MACE-MPA-0 (machine-learned potential) predicts that Pb3HgTe4 in R3m (remark: without LO-TO splitting) has a maximum zone-center phonon frequency (no LO-TO splitting) of 128 cm^-1.
GGA-PBEsol predicts that the Ca-Mg-Ag-La compound CaMgAgLa in F-43m (remark: without LO-TO splitting) has a maximum zone-center phonon frequency (no LO-TO splitting) of 210 cm^-1.
HSE gives ZnRuGa in Pmmm (remark: without LO-TO splitting) a maximum zone-center phonon frequency (no LO-TO splitting) of 301 cm^-1.
MACE-MPA-0 (machine-learned potential) predicts that In3ScO6 (indium scandium oxide) in R-3 (remark: without LO-TO splitting) has a maximum zone-center phonon frequency (no LO-TO splitting) of 613 cm^-1.
PET-OMat-S (machine-learned potential) gives Ga2NSb in Pmc21 (-1.2% uniaxial strain along [100]) (remark: without LO-TO splitting) a maximum zone-center phonon frequency (no LO-TO splitting) of 495 cm^-1.
PET-MAD-S 1.6 (machine-learned potential) gives the Ni-Cu-In compound NiCuIn4 in P4/mmm (external pressure of 3 GPa) (remark: without LO-TO splitting) a maximum zone-center phonon frequency (no LO-TO splitting) of 198 cm^-1.
GGA-PBEsol predicts that Mn6N (manganese nitride) in P-31m ((0001)-plane biaxial strain: -1.6%) (remark: without LO-TO splitting) has a maximum zone-center phonon frequency (no LO-TO splitting) of 701 cm^-1.
GGA-PBEsol gives Ru2CoAl4 in R-3m (-2% uniaxial strain along [11-20]) (remark: without LO-TO splitting) a maximum zone-center phonon frequency (no LO-TO splitting) of 367 cm^-1.
r²SCAN predicts that MgLaCu2 in Fm-3m (remark: without LO-TO splitting) has a maximum zone-center phonon frequency (no LO-TO splitting) of 202 cm^-1.
GGA-PBEsol predicts that the Ti-Cr-Mn-Fe compound Ti2CrMn2Fe in C2/m (in the Zr2CrMn2Fe lattice) (remark: doubtful; without LO-TO splitting) has a maximum zone-center phonon frequency (no LO-TO splitting) of 324 cm^-1.
r²SCAN gives GaAl3As3Sb in P3m1 (-1.2% biaxial strain in the (0001) plane) (remark: without LO-TO splitting) a maximum zone-center phonon frequency (no LO-TO splitting) of 384 cm^-1.
PET-OMAD-S (machine-learned potential) predicts that AlTe (aluminum telluride) in Fm-3m (uniaxial [001] strain of -0.75%) (remark: without LO-TO splitting) has a maximum zone-center phonon frequency (no LO-TO splitting) of 177 cm^-1.